DFT results

Task: estimate the vdW-DF3-opt1 result for WPtNi2 (I-4m2).
Answer: density of states within about 0.2 eV of the Fermi level 0.672 states/eV per atom and mean Fermi velocity 3.126 10⁵ m/s

Task: estimate the HSE06+D3 result for a sheet of MgBrAt (C2/m) (1 layer).
Answer: mean distance to the nearest neighbour 2.776 Å, height between the outermost atoms 3.607 Å, lattice constant a 4.085 Å and lattice constant b 6.972 Å

Q: What does r²SCANh give for a neutral P-on-Sb antisite (next to 2 Al and 2 In) in In3AlP2Sb2 (Amm2) (32-atom cell)?
A: The computed widest gap near the Fermi level is 0.820 eV and the computed gap between filled and empty levels is 0.820 eV.

Task: estimate the PBEsol result for the (110) surface of EuIn4 (C2/m) (8.8 Å film).
Answer: work function 3.7 eV

Task: estimate the LDA result for Y2Cu3Al2 (C2/m).
Answer: volume 17 Å³/atom

Task: estimate the HISS+SOC result for a sheet of RhTeBr (C2/m) (3 layers).
Answer: computed band gap 2.0 eV

Q: What does MS0 give for a neutral Li interstitial in SnGe11 (Pmm2) (24-atom cell, Ge-rich) (remark: doubtful: it includes the strain energy of another functional's geometry)?
A: The formation energy is 0.2 eV.

Task: estimate the r2SCAN result for Ag4Si (P-421c) (remark: doubtful: it includes the strain energy of another functional's geometry).
Answer: formation energy 0.1 eV/atom

Task: estimate the PET-OMat-S (machine-learned potential) result for the (11-20) surface of CsMnInCl6 (P312) (9.8 Å film).
Answer: surface energy 0.1 J/m2

Q: What does HISS give for a neutral N interstitial in Sc6ZnAl5 (Cmmm) (36-atom cell)?
A: The density of states within about 0.4 eV of the Fermi level is 0.316 states/eV per atom.

Q: What does PBEsol give for Ag12Ga3Sn (P4/mmm) (remark: doubtful: the k-mesh, or the interpolation on it, may be too coarse)?
A: The density of states within about 0.4 eV of the Fermi level is 0.339 states/eV per atom.

Task: estimate the r²SCAN+SOC result for LaRuSi2(010) (P21/m) (6.1 Å film).
Answer: density of states within about 0.2 eV of the Fermi level 0.501 states/eV per atom

Q: What does HISS give for TiCoSn (Pnma)?
A: The computed band gap is 0.0 eV.

Task: estimate the PBEsol result for a Hg substitutional on Zn in CaZnIn5 (P4/mmm) (1 in 4).
Answer: density of states within about 0.4 eV of the Fermi level 0.416 states/eV per atom

Q: What does HSE06 give for B substituting for Pt in PtS (P42/mmc) (1 in 16)?
A: The computed widest gap near the Fermi level is 0.637 eV and the computed gap between filled and empty levels is 0.000 eV.
In the lab, undoped PtS (tetragonal, B17, P42/mmc) shows an optical gap of 0.8 eV (polycrystal).

Task: estimate the SOGGA result for a neutral In interstitial in In2Sb2SeTe5 (Cm) (30-atom cell, from the pure elements) (remark: doubtful: it includes the strain energy of another functional's geometry).
Answer: formation energy 0.1 eV

Q: What does r2SCAN give for a Ge substitutional on Pb in Ti6Pb2O (P-3m1) (1 in 6)?
A: The density of states within about 0.4 eV of the Fermi level is 0.907 states/eV per atom.

Q: What does HSE06 give for a neutral Zn monovacancy (5-fold site) in CaZn2Sn2 (P4/nmm) (30-atom cell)?
A: The density of states within about 0.4 eV of the Fermi level is 0.219 states/eV per atom.

Task: estimate the r²SCAN+D3(BJ)-ATM result for Sb substituting for Sn in Ti2Sn (Cmcm) (1 in 12).
Answer: density of states within about 0.4 eV of the Fermi level 1.012 states/eV per atom

Q: What does r²SCAN+rVV10 give for a neutral In monovacancy in Y3InO (P63/mmc) (30-atom cell, from the pure elements) (remark: doubtful: it includes the strain energy of another functional's geometry)?
A: The formation energy is 4.5 eV.

Q: What does r²SCAN+rVV10 give for a neutral Sc monovacancy in ScPt2Ag (I4/mmm) (32-atom cell)?
A: The density of states within about 0.4 eV of the Fermi level is 0.340 states/eV per atom.

Task: estimate the HSE06 result for an Au substitutional on Pt in Mg2PtPd (Cmmm) (12.5% Au).
Answer: density of states within about 0.4 eV of the Fermi level 0.214 states/eV per atom

Q: What does PBEsol give for CaIrAu (Imma)?
A: The volume is 19 Å³/atom.

Q: What does r²SCAN+rVV10 give for PtNi2(010) (Cmcm) (11.0 Å film) (remark: doubtful: it includes the strain energy of another functional's geometry)?
A: The surface energy is 2.5 J/m2.